DFT results

At the r2SCAN+rVV10 level, the etch step (*Ge)2(*SiH)SiF + HF(g) → (*Ge)2SiF2 + *SiH2 (HF breaking the Si-Si dimer bond; Ge in place of two of the site's Si neighbours) on silicon (100)-(2×1) with a single hydrogen on each dimer atom (1.18 nm² supercell) (remark: this method missed its lab check on barriers) shows an activation energy from the adsorbed state of 1.47 eV, a ΔETS (relative to the separated reactants) of 1.10 eV and an activation energy of the reverse reaction of 2.69 eV.

According to HSE06-D3(BJ)//r2SCAN+rVV10, the reaction O-Zr(NEtMe)3* + NH3 → O-Zr(NH2)(NEtMe)2* + HNEtMe (co-reactant's ligand exchange; following O-H* + Zr(NEtMe)4 → O-Zr(NEtMe)3* + HNEtMe; the grafted Zr is bonded to one O and one OH of the surface) on alpha-cristobalite SiO2 (101) surface, single silanol coverage 4.9 /nm² (1.63 nm² supercell) (remark: r2SCAN+rVV10 missed its lab check on barriers; a lower path may exist) has an activation energy from the adsorbed state of 0.56 eV, an energy of the transition state above the separated reactants of -0.20 eV, a reverse barrier relative to an intermediate state of 0.30 eV and an effective energy barrier including the desorption step (largest climb from any state to any later state) of 1.21 eV.

According to rev-vdW-DF2//r2SCAN+rVV10, the reaction N-H* + HfCp2Me2 → N-Hf(C5H5)Me2* + CpH (HfCp2Me2 = bis(cyclopentadienyl)dimethylhafnium) on AlN(0001) with 3/4 ML NH2 and 1/4 ML NH3 on the top-layer Al atoms (surface cell area 1.00 nm²) (remark: r2SCAN+rVV10 missed its lab check on barriers; crowded by its periodic images; the polar slab has an unscreened field) has an activation barrier from the adsorbed state of 2.55 eV and a saddle-point energy relative to the isolated reactants of 1.96 eV.

According to optB88-vdW//r2SCAN+rVV10, the reaction Mo(C6H6)2 → C12H11Mo* + H* (by C-H scission, on the surface's metal atoms) at a full inhibitor layer of acetic acid (bound by AcOH → C2H3O2* + ½ H2; 5.6 per nm²) on bare TiN(100) surface (surface cell area 1.78 nm²) (remark: not checked against measurements; from a constrained structure, not a true saddle) has an activation barrier from the adsorbed state of 4.58 eV.

At the rev-vdW-DF2//r2SCAN+rVV10 level, the reaction EtOH → C2H5O* + H* (by C-H scission; EtOH = ethanol) on clean Mo(110) surface (surface cell area 1.12 nm²) (remark: r2SCAN+rVV10 missed its lab check on barriers) shows an activation barrier from the adsorbed state of 0.66 eV and a saddle-point energy relative to the isolated reactants of -0.27 eV.

At the ωB97M-V//r2SCAN+rVV10 level, the ligand transfer F* + Hacac → acac* + HF, which hands acac to a top Al atom (originally bonded to 2 O and 2 F) on amorphous Al2O3 with 7.2 F per nm² (1.11 nm² cell) (remark: r2SCAN+rVV10 missed its lab check on barriers; a higher saddle may lie on the way; one patch of a glass that a learned potential made; the barrier may be largely the molecule's release from another site; the surface is metastable, as it has a lower form) shows an activation energy from the adsorbed state of 1.34 eV, a ΔETS (relative to the separated reactants) of -0.42 eV and an ETS − E_products(ads) of 0.14 eV.

According to HSE06-D3(BJ)//r2SCAN+rVV10, the reaction H* + H* → H2(g) (recombinative desorption) at neighbouring atoms of two dimers in one row (Ge-H and Ge-H) on otherwise clean Ge(001)-2×1 with one C atom as the first atom's dimer partner (2.56 nm² supercell) (remark: r2SCAN+rVV10 missed its lab check on barriers; a spin crossing wasn't calculated) has an Ea of 1.75 eV.

According to HSE06-D3(BJ)//r2SCAN+rVV10 with a ωB97M-V cluster correction, the etch step (*Si)SiCl3 + H(g) → *Si• + SiHCl3(g) (H• breaking the last Si-Si back bond; once the site has reacted with 2 Cl2) on Si0.5Ge0.5(100)-(2×1), with one Cl on each dimer atom (1.22 nm² supercell) (remark: r2SCAN+rVV10 missed its lab check on barriers; includes the strain of a crowded layer; one random arrangement of the alloy; semilocal DFT tends to lower or remove radicals' barriers; the saddle covers only part of the step) has an activation energy from the adsorbed state of 0.51 eV, a ΔETS (relative to the separated reactants) of 0.52 eV and an overall activation barrier including product desorption (maximum energy increase from any state to a subsequent one) of 0.52 eV.

At the RPBE//r2SCAN+rVV10 level, the reaction N-AlCl2* + NH3 → N-AlCl(NH2)* + HCl (co-reactant's ligand exchange; following N-H* + AlCl3 → N-AlCl2* + HCl; the grafted Al is bonded to one N and two NH2 of the surface) on β-Si3N4(0001) substrate with reactive-site densities of 6.0 NH2/nm² and 6.0 NH/nm² (1.50 nm² supercell) (remark: r2SCAN+rVV10 missed its lab check on barriers) shows an activation energy referenced to an intermediate of 0.88 eV, an energy of the transition state above the separated reactants of 0.83 eV, a reverse barrier relative to an intermediate state of 0.92 eV and an effective energy barrier including the desorption step (largest climb from any state to any later state) of 1.37 eV.

At the r2SCAN+rVV10 level, the reaction OH* + CF3COOH → O2CCF3* + H2O (surface group's replacement) on hydroxylated monoclinic ZrO2(-111) with 4.5×10¹⁴ cm⁻² bridging OH groups (1.33 nm² supercell) (remark: not checked against measurements; a barrierless path may exist; a higher saddle may lie on the way; a lower path may exist; the product isn't quite the equation's; the saddle covers only a later part of the step) shows an activation energy from the start of the reaction path of 0.04 eV, an energy of the transition state above the separated reactants of -1.73 eV, a barrier for the back reaction of the adsorbed products of 0.24 eV and an effective energy barrier including the desorption step (largest climb from any state to any later state) of 1.02 eV.

According to optB88-vdW//r2SCAN+rVV10, the reaction Ru(dmbd)(CO)3 → Ru(dmbd)(CO)2* + CO (Ru(dmbd)(CO)3 = tricarbonyl(2,3-dimethylbutadiene)ruthenium) on a-WO3 surface (4.1 OH nm⁻²) representing the native oxide of tungsten (surface cell area 1.46 nm²) (remark: r2SCAN+rVV10 missed its lab check on barriers; a lower path may exist; one patch of a glass that a learned potential made) has an activation barrier from the adsorbed state of 1.54 eV and a saddle-point energy relative to the isolated reactants of 0.54 eV.

At the RPBE//r2SCAN+rVV10 level, the reaction OH* + aniline → NHPh* + H2O (surface group's replacement) on hydroxylated bixbyite Y2O3(111) with 3.1×10¹⁴ cm⁻² bridging OH groups (1.94 nm² supercell) (remark: not checked against measurements; a higher saddle may lie on the way; the product isn't quite the equation's) shows an activation energy from the adsorbed state of 0.74 eV, an energy of the transition state above the separated reactants of 0.78 eV, a reverse barrier relative to an intermediate state of 0.30 eV and an effective energy barrier including the desorption step (largest climb from any state to any later state) of 1.49 eV.

According to rev-vdW-DF2//r2SCAN+rVV10, the reaction As (second layer) + Ge (top layer) → As (top layer) + Ge (second layer) (direct exchange between the top two layers; the two bonded atoms swap places directly, with no adatom or vacancy to help) on clean Si(001)-2×1 whose outermost atomic layer is Ge (2.36 nm² supercell) (remark: not checked against measurements; its electronic state is in doubt) has an Ea of 1.29 eV and an activation energy of the reverse reaction of 1.68 eV.

According to RPBE//r2SCAN+rVV10, the etch step CH3F(g) → CH3 (on 1 O) + F (on 2 Hf) (CH3F breaking its C-F bond) on clean monoclinic HfO2(001) surface (1.06 nm² supercell) (remark: not checked against measurements; the surface is metastable, as it has a lower form) has an activation energy from the adsorbed state of 1.31 eV, a ΔETS (relative to the separated reactants) of 1.20 eV and an activation energy of the reverse reaction of 2.82 eV.